{"formula": "m-HfO2(-111) surface, modified from bare by replacing O with 2 Br (3.1 nm⁻²)", "case": "recoil ejection of HfBr2 from the surface, HfBr2 incl. shared ligands, outward surface-normal kick, 4 Hf-O, 3 Br-Hf surface bonds, Hf 2.50 Å below the top atom, 1.31 nm² cell, 0 K", "xc": "DFT (r2SCAN)", "mean Bader charge ⟨q_O⟩ of its bonding partners before the recoil [e]": -1.30}
{"formula": "amorphous Ga-Zn-O with Ga:Zn = 1:5", "case": "O atom (bonded to 1 Ga and 2 Zn; 3.04 Å from the defect) at an O vacancy (charge +2; the missing O was bonded to 1 Ga and 3 Zn; nearest metals Zn at 2.3 Å, Zn at 2.4 Å, Zn at 2.5 Å, Ga at 3.1 Å and Zn at 3.4 Å)", "xc": "DFT (r2SCAN)", "remark": "such values missed their lab check; a learned potential made the glass; includes a lasting rearrangement of the glass", "¹⁷O C_Q [MHz]": -4.89, "ηQ": 0.89}
{"formula": "aqueous reaction HOCl + H16O2Si10 (SMILES O[Si]1(O)[SiH]2[SiH2][SiH]3[SiH2][SiH]([SiH2]2)[SiH2][SiH]1[SiH2]3) → HCl + H16O3Si10 (SMILES O[Si]1(O)O[SiH]2[SiH2][SiH]3[SiH2][SiH]([SiH2]2)[SiH2][SiH]1[SiH2]3)", "case": "pure water as a continuum only, non-dissociated solutes at 1 mol/L", "xc": "DLPNO-CCSD(T)/CBS//B3LYP-D4 plus ωB97M-V/SMD solvation", "remark": "checked against only a few measurements", "Gibbs free energy of reaction at 25 °C [kJ mol⁻¹]": -431.9}
{"formula": "additional palladium atom in the amorphous Si3N4 matrix", "case": "ensemble mean over amorphous models, lowest-energy site in each", "xc": "HSE06 on r2SCAN geometries", "remark": "not checked against measurements; a learned potential made the glass; the guest binds to a flaw of the glass in some cells; charge or spin leaves the guest in some cells", "acceptor ionization energy (-/0) [eV]": 2.94}